Computed values

cubic beryllium selenide in F-43m, brittle cleavage parallel to the (111) crystallographic plane; r2SCAN (remark: this method missed its lab check; may depend on the slab's thickness; leaves out plastic flow and lattice trapping); mode I critical stress intensity factor from the Griffith criterion, minimized over crack-front directions: 0.484 MPa m^0.5; maximum Griffith mode-I fracture toughness over crack-front directions: 0.487 MPa m^0.5